Computed values

## CdI6Tl4 (P4/mnc)
HSE06+D3 results
calculated least direct gap: 2.52 eV
experiment: band gap = 2.8 eV (direct)

## garnet-type Al2Co3O12Si3
HSEsol results
calculated least direct gap: 4.85 eV